Fe5Co2Pt (I-4m2); r2SCAN (remark: doubtful: the cells may differ in a second way, such as a distortion that only some of them made, so their differences needn't come from the stated change); density of states within about 0.2 eV of the Fermi level: 0.617 states/eV per atom; spin polarisation near the Fermi level: -58.89 %; largest spin moment on one atom: 2.982 μB